First-principles data

crystal, space group, system, method, remark, result
GdTiO3, Pnma, "(100) surface, 8.4 Å film", DFT (PBEsol), doubtful, theoretical band gap 0.00 eV
RbLiGeF6, P312, "(11-20) surface, 10.4 Å film", PBEsol+D3, doubtful: it includes the strain energy of another functional's geometry, surface energy 0.73 J/m²
LaVN2, P3121, "(10-10) surface, 11.2 Å film", hybrid DFT (HSE06), -, theoretical band gap 0.00 eV
monoclinic Pb7S3Se4, C2/m, -, TM, -, theoretical band gap 0.42 eV
tetragonal Sn5CGe4, I-4, -, DFT (PBEsol), -, formation energy 0.23 eV per atom
monoclinic PdNb2Se3S3, Cm, -, r2SCAN-L, -, density of states within about 0.4 eV of the Fermi level 0.181 states/eV per atom
hexagonal LaPtBi, P63mc, "neutral La vacancy defect (Vac_La), periodic cell with 54 atoms", hybrid DFT (HSE06), -, density of states within about 0.4 eV of the Fermi level 0.179 states/eV per atom
Ti2Co, -, "(001) film, about 10 Å thick ({100} on the underlying cubic axes), with Zr for the outermost Ti", WC, -, work function 4.05 eV